Calculated properties

Q: What does rev-vdW-DF2 give for hcp Zn in P63/mmc?
A: The shortest Zn-Zn distance is 2.643 Å.